decomposition of adsorbed Al(CH3)2Cl to adsorbed Al(CH3)2 and adsorbed Cl on aluminum-terminated θ-CuAl2(001) with 6.8 preadsorbed iodine atoms per square nanometer, slab cell with a surface area of 1.46 nm² by RPBE//rev-vdW-DF2 (remark: the saddle has no imaginary mode on a rigid slab; the surface itself rearranges; any barrier to entering the layer is left out) => E_TS − E(gas-phase reactant) 1.49 eV
amorphous indium-zinc oxide (1:2 In:Zn), Zn atom (bonded to 4 O at 1.96 to 2.00 Å), undefected host, quenched structure no. 4 by r2SCAN with semicore states (remark: such values missed their lab check; a learned potential made the glass) => C_Q(⁶⁷Zn) 20.5 MHz
CuCl(110), reaction Cu(OiPr)* → Cu vacancy + Cu(OiPr)(g) at a top Cu atom (originally bonded to 3 Cl), 1.60 nm² cell by RPBE//r2SCAN+rVV10 (remark: not checked against measurements; the whole slab distorted, so it may not be the real surface) => etch product desorption energy 1.64 eV
tetragonal TiAl3 (I4/mmm, #139), freestanding 2.97 nm (112) film, D0₂₂ (tI8) structure, thickness 13 atomic layers by r2SCAN (remark: magnetic here, unlike the bulk, perhaps spuriously; functionals differ widely on its moments) => Fermi-level DOS per atom 0.425 states/(eV atom)
bare α-Al2O3(0001), surface O atom (bonded to 5 Al; 2.2 Å below the adsorbate-free surface's top heavy atom; one of 2 alike) beside reacted SiCl2 (split into Si (on O) and 2 × Cl (on Al)), coverage 0.73 per nm² by PBEsol ΔSCF on r2SCAN+rVV10 geometries (remark: its lab check passed, but had no case like this; other products may be lower) => E_B(O 1s) (adsorbate-free surface E_vac = 0, calibrated to one experimental line) 535.83 eV, ΔE_B(O 1s) relative to the substrate line 0.37 eV
Ti(N(CH3)2)2Cl2 adsorbed on Si/Ti-terminated C54-TiSi2(131) (axes a < b < c) by rev-vdW-DF2 => minimum adsorbate–surface Ti–Si distance 2.63 Å, shortest adsorbate-surface Ti-Ti bond length 2.99 Å, minimum adsorbate–surface N–Ti distance 2.08 Å, minimum adsorbate–surface C–Ti distance 2.58 Å, minimum adsorbate–surface N–Si distance 1.91 Å, minimum adsorbate–surface Cl–Ti distance 2.36 Å
W at the Σ3(111)[1-10] symmetric tilt CTB of fcc Rh, substituted for Rh, areal solute concentration 5.33 atoms/nm² by r2SCAN => d_min(W-Rh) 2.66 Å, QTAIM (Bader) atomic charge of the W solute 1.15 e, expansion normal to the boundary relative to the clean boundary 0.03 Å
a-In–Ga–Zn–O with cation ratio In:Ga:Zn = 3:2:1, Zn atom (bonded to 4 O; 2.45 Å from the defect) at interstitial H (charge -1; as a hydroxyl; nearest metals In at 2.4 Å, Zn at 2.4 Å, In at 2.5 Å, Ga at 2.6 Å and In at 3.1 Å) by r2SCAN (remark: not checked against measurements; a learned potential made the glass; metals trap two of the electrons, and in HSE06 such forms are almost never as stable as charge +1; without the cell's charged background, about 0.2 eV higher per unit of positive charge; with the core hole its sign may differ) => Zn 1s binding energy shift in the initial-state approximation, relative to the Zn mean in the pristine film 0.17 eV, initial-state Zn 1s core-level binding energy shift relative to the same atom in the defect-free structure 0.49 eV
interstitial H in amorphous In-Ga-Sn-O with an In:Ga:Sn atomic ratio of 1:1:1 by HSE06 (remark: a learned potential made the glass; not checked against measurements; some of its traps are shallow in r2SCAN, and may ionise in a larger cell) => standard deviation across sites of the energy of a hydroxyl next to two trapped electrons relative to the hydride in charge state -1 0.22 eV
interstitially incorporated Rh in amorphous Na2Si2O5, in charge state +1, mean value across supercells by DD-PBE0 on r2SCAN geometries (remark: not checked against measurements; a learned potential made the glass) => energy barrier to migrate 10 Å from the most stable site 2.59 eV
Si-N cleavage reaction in silicon nitride wet etching by aqueous H2PO4⁻ (model cluster Si(NH2)2F-NHSiH3), plus 3 explicit H2O, etchant conc. 1 M, proceeding associatively by r2SCAN-D4/SMD//B3LYP-D4 (remark: this method missed its lab check; no saddle was found, so a constrained structure stands in for it) => G_rel of the 3rd TS (Si-N bond-breaking step, T = 25 °C, zero at isolated reactants) 9.1 kJ/mol
C on O's site with added H near the interface of amorphous HfO2 on amorphous InGaZnO4, 6.1 Å into the amorphous InGaZnO4 from interface 1 by r2SCAN (remark: one site in one model; one charge is only metastable; the passivant doesn't stay bonded at the defect; includes a wider rearrangement of the stack; an unsure charge correction; its depth differs with its charge; the same calculation in HSE06 missed its lab check) => thermodynamic transition level ε(+7/+5) relative to the valence band maximum of amorphous InGaZnO4 2.53 eV, thermodynamic transition level ε(+5/+4) relative to the valence band maximum of amorphous InGaZnO4 3.38 eV
amorphous HfO2 surface with 6.7 fluorine atoms per square nanometer, band of the symmetric Hf-F stretch of F bonded to two Hf (one mode per cell), 1.2 nm² per periodic cell by r2SCAN+rVV10 (remark: such values missed their lab check in r2SCAN+rVV10; one small patch, and a learned potential made the glass) => harmonic frequency 503 cm^-1
bare (110) surface of In0.5Ga0.5As, etch step *GaBr + HBr(g) → *GaBr-Br + H (on 1 As), where Br is shared with Ga (HBr splitting its H-Br bond; once the site has reacted with 1 HBr), A_cell = 1.46 nm² by r2SCAN+rVV10 (remark: not checked against measurements; a barrierless path may exist; a higher saddle may lie on the way; the alloy is an ordered stand-in; the molecule first splits at other atoms; the saddle covers only a later part of the step) => activation energy barrier with the start of the path taken as zero 0.94 eV, energy of the transition state with respect to the infinitely separated reactants -0.50 eV
hydrogen-terminated silicon (111) surface with a single hydrogen atom on every outermost silicon atom, ordered monolayer of the alkene C8H3F5 (Si-H* + R-CH=CH2 → Si-CH2CH2R*, R = pentafluorophenyl), Γ = 2.61 molecules nm⁻², 1/cell by optB88-vdW on rev-vdW-DF2 geometries (remark: this kind of calculation missed its lab check; such changes were mostly too negative) => change in work function after coating, taken as the vacuum-level step with band bending neglected 0.86 eV
tetragonal Al3Nb (I4/mmm, #139), substitutional Au on the Al site, most favorable crystallographically distinct site by r2SCAN (remark: not checked against measurements) => defect formation energy of dissolved Au, chemical potentials fixed by bulk Au and bulk Al 0.40 eV
gaseous NbF5(PMe3)⁻, doublet, anion of: pentafluoro(trimethylphosphine)niobium by ωB97X-D3(BJ) => shortest central atom–ligand distance d(Nb–F) 1.922 Å, longest Nb–F distance from the central atom to a ligand 1.999 Å, internuclear separation R(Nb–P) 2.616 Å, minimum bond angle θ(F–Nb–F) 90 degrees, θ_max(F–Nb–F) 178 degrees, θ_min(F–Nb–P) 76 degrees
shorted Hf0.5Zr0.5O2-based FeCAP (Pca21 phase, (111) orientation) with Pt(111) electrodes, 6 cation planes thick, ordered alloy, fcc Pt strained to fit the film, abrupt single-domain model, polarization counted from cubic fluorite, polarized from bottom to top, with one O vacancy just above cation plane 1 from the bottom (by its place in the cubic fluorite), on a site that is threefold in the bulk, one per 45 Å², neutral cell by RPBE on r2SCAN+rVV10 geometries (remark: not checked against measurements; an electrode reconstructed; the vacancy moved to another sort of site, and these values are for that one; includes a slide or shear of the stack) => uncorrected vacancy formation energy referenced to O2 at 0 K 2.00 eV
aqueous cleavage of the Hf-O bond of Hf(OH)3-OY(OH)2(H2O) (a cluster model of doped or mixed HfO2) by water, neat H₂O, hydrolytic route, 3 added explicit H₂O by ωB97M-V/SMD//B3LYP-D4 (remark: this method missed its lab check; the metal has fewer neighbors than in many solids, so may react far more easily than its film; the metal may hold too few waters; ωB97M-V's barriers on metals are below measured ones; forms with a further bridge, which can be much lower, were left out) => effective activation Gibbs energy at 25 °C (maximum rise above the lowest preceding minimum, reactants included) 42.1 kJ/mol, log10 of the Eyring rate constant per bond (s⁻¹) in pure water at 25 °C 5.4
the reaction CO* → C* + O* on Al-terminated RuAl(100) precovered with 11.2 CO per nm², 1.07 nm² cell by RPBE//rev-vdW-DF2 (remark: not checked against measurements; an adsorbed state may be short-lived; the layer rearranges into a higher form than its reference, and a lower one may exist) => reaction energy with each species adsorbed separately 1.77 eV
a-In–Ga–Zn–O with cation ratio In:Ga:Zn = 1:1:4, O atom (bonded to 1 In, 1 Ga and 2 Zn; 3.21 Å from the defect) at interstitial H (charge -1; as H on metal; nearest metals Zn at 1.6 Å, Zn at 1.7 Å, In at 2.9 Å, In at 2.9 Å and Zn at 3.0 Å) by HSE06 on r2SCAN geometries (remark: such values missed their lab check; a learned potential made the glass; usually not the lowest form at this charge) => ¹⁷O QCC (C_Q) 2.04 MHz
BiSbTe3 (P2/m), Ge on Sb's site, an ordered alloy by HSE06 + a hydrogenic model with r2SCAN's band mass (remark: an unsure finite-size correction; spin-orbit coupling matters here, and is left out; this method missed its lab check) => transition level ε(0/1−) measured from the VBM 0.00 eV, transition level ε(0/1−) measured down from the CBM 0.63 eV
a-In–Ga–Zn–O with cation ratio In:Ga:Zn = 2:1:2, metal with a share of the trapped electrons at interstitial H (charge -1; with two electrons trapped on metals) by LAK ΔSCF on r2SCAN geometries (remark: not checked against measurements; a learned potential made the glass; most sites may ionize in a larger cell; most sites include a lasting rearrangement of the glass; most sites are probably less stable than at charge +1) => 1-standard-deviation spread of the Zn 2p XPS chemical shift over the 13 sites at which that atom is zinc 0.41 eV
4H-SiC, interstitial As atom, 4H, q = +5, without phonon-carrier scattering, n_def = 1×10²⁰ cm⁻³ by r2SCAN + T-matrix and Boltzmann transport (remark: this method missed its lab check on dopants that give free carriers; the defect's scattering is probably a little low) => mean inverse phonon lifetime at 2 THz from defect-induced force-constant changes alone 0.13 ns⁻¹, mean inverse phonon lifetime at 3 THz from defect-induced force-constant changes alone 0.77 ns⁻¹, mean inverse phonon lifetime at 4 THz from defect-induced force-constant changes alone 3.1 ns⁻¹, mean inverse phonon lifetime at 6 THz from defect-induced force-constant changes alone 26 ns⁻¹, mean inverse phonon lifetime at 8 THz from defect-induced force-constant changes alone 190 ns⁻¹, mean inverse phonon lifetime at 12 THz from defect-induced force-constant changes alone 260 ns⁻¹
bare Mo(110) surface, band of the rock of CH3 bonded to N (mixed with the antisymmetric N-C stretch of CH3 bonded to N; the 4th highest in wavenumber of 4 such; one mode per cell) at the reacting site after the step SiMe3(NMe2) → SiMe3* + NMe2*, 1.1 nm² per periodic cell by rev-vdW-DF2 (remark: not checked against measurements; the product may have lower forms) => infrared intensity I_⊥ (per cell, field perpendicular to the surface plane) 0.0 km/mol
a 4-atom Co cluster on α-cristobalite SiO2(101) with 4.9 single silanols per nm², unreacted with the surface by rev-vdW-DF2 (remark: the same calculation in r2SCAN+rVV10 missed its lab check; may include a change of the surface itself; rests on an intact structure that is metastable against reacting with the surface; the flat form isn't level) => energy of the non-flat (heaped or upright) geometry referenced to the flat-lying geometry -0.56 eV
reaction cyclo[CH2CHCHCHCHCH]* → C6H6* + H* on Si/Ti-terminated Ti5Si3(0001) by harmonic transition-state theory on RPBE//rev-vdW-DF2 (remark: the program warned about an electronic state) => log10 of the forward rate coefficient in s⁻¹ at 200 °C 8.3, log10 of the forward rate coefficient in s⁻¹ at 300 °C 9.2, log10 of the forward rate coefficient in s⁻¹ at 400 °C 9.9, lg(k_rev/s⁻¹) at 300 °C, site-normalised, unit coverages -3.0
SiO2/Si(001) stack under +1.5% biaxial strain (tensile), Si atom (bonded to 3 Si at 2.41 to 2.52 Å; 1.8 Å from the defect's centre; 8.4 Å into the Si from the interface) at a Si vacancy (charge -1; spin moment 1 μB; 7.6 Å into the Si from the interface) in a stack by r2SCAN ΔSCF on HSE06 geometries (remark: atoms' shifts narrowly missed their lab check; one small model of the interface; the mean of any spin-split line; the frozen core made Si's shifts 12% too large in test molecules) => silicon 2p core-electron binding energy relative to its average inside the Si with the defect absent 0.04 eV
bare anatase TiO2(101), surface Ti atom (bonded to 5 O, and to Cl of the adsorbate; 0.6 Å below the adsorbate-free surface's top heavy atom) beside reacted SiCl4 (split into Cl3Si (on O and Ti) and Cl (on Ti)), coverage 0.86 per nm² by r2SCAN ΔSCF on r2SCAN+rVV10 geometries (remark: its lab check passed, but had no case like this; other products may be lower; less sure for a transition metal in a compound) => ΔE_B(Ti 2p3/2) relative to the substrate line 0.17 eV, ΔBE_initial(Ti 2p3/2) vs. substrate peak 0.16 eV, Ti 2p3/2 final-state shift vs. the substrate line 0.01 eV
monoclinic ordered Sc0.125Al0.875N (Cm, #8), substitutional K on the Al site, alloy with ordered site occupancy, 2a crystallographic site with 4 adjacent nitrogen atoms, 1.91 Å away on average by HSE06 (remark: a further charge may be stable) => highest thermodynamically stable charge state 2 e
the reaction CH2C* → CH2* + C* on Al-terminated NiAl(100) by r2SCAN+rVV10//rev-vdW-DF2 (remark: not checked against measurements) => reaction energy with each species adsorbed separately -0.91 eV
antipolar orthorhombic (Pbca) Hf0.5Zr0.5O2 with Se on 3.12% of the anion sites, relaxed lattice parameters and positions (zero stress), one Hf16Zr16O62Se2 SQS, no configurational averaging by PBEsol (remark: not checked against measurements) => calculated band-gap energy (counting any defect levels) 2.01 eV